Calculated properties

Crystal & Case & Functional & Remark & ECN_av(Gd) & Mean gadolinium bond length ⟨d⟩ [angstrom] & Average Bader charge on the gadolinium atoms [e] & Shortest Gd–Gd distance [angstrom] & Closest Gd-to-O-vacancy distance [angstrom] & Average change in the vectors between bonded atoms far from any dopant [angstrom] \\
\hline
freestanding (111)-oriented cubic fluorite CeO$_2$ (Fm-3m) film 6 cation layers thick & (1×2) surface supercell, unpassivated, 2 Gd_Ce + 1 V_O per 102 Å², dopants in the top cation layer & r²SCAN+rVV10 & not checked against measurements & 5.85 & 2.295 & 2.08 & 4.19 & 2.56 & 0.00 \\
m-ZrO$_2$ (111) slab in vacuum (P21/c, 6 cation layers) & bare slab, 2 Gd_Zr + 1 V_O per 49 Å² cell, Gd in the middle layers & r²SCAN+rVV10 & not checked against measurements & 6.35 & 2.292 & 2.11 & 3.61 & 1.95 & 0.06 \\
a free-standing (010) film of 6 cation layers cut from polar orthorhombic (Pca21) Hf0.5Zr0.5O2 & polar axis c, Hf and Zr in alternate planes, 2×1 cell, bare, doped with 2 Gd for Hf and 1 O vacancy per 53 Å² cell, dopants in the second cation layer & r²SCAN+rVV10 & not checked against measurements; includes a move of the O vacancy to the surface & 7.0 & 2.335 & 2.12 & 3.60 & 3.86 & 0.05 \\